Calculated properties

At the DFT (r2SCAN) level, Sr2PdPt3 (R-3m) shows a density ρ of 11.96 g/cc, a mean nearest-neighbor separation of 2.924 Å, a lattice parameter a of 5.521 Å, a lattice parameter c of 13.68 Å, an average distance between Pt and its 6 nearest neighbours of 2.768 Å and an average distance between Pd and its 6 nearest neighbours of 2.781 Å.
According to MACE-MPA-0 (machine-learned potential), RbPb2AsBr2 (P-6m2) has a bulk elastic modulus of 24 GPa.